Simulation summary

When a substitutional Fe impurity at the Sn site in stannite-type silver zinc tin sulfide (on 1 of 4 sublattice sites) is calculated with r²SCAN+rVV10, the net spin magnetisation per cell is 4.002 Bohr magnetons and the maximum spin magnetic moment on a single atom is 3.566 Bohr magnetons.
When a substitutional Mo impurity at the Ta site in wolframite indium tantalate (on 1 of 4 sublattice sites) is calculated with hybrid DFT (HSE06) (remark: doubtful), the maximum spin magnetic moment on a single atom is 0.575 Bohr magnetons.